Simulation summary

crystal & symmetry & system & theory & cell volume per atom [A^3/atom] \\
\hline
CdB₂CGe & Ima2 & at 9 GPa & GGA-PBEsol & 12 \\
AuAlPt₂F₁₂ & P1̄ & - & r²SCAN & 13 \\